* ZnAgSb (P6₃mc, hexagonal): PBEsol mean atomic volume 21.2 Å³/atom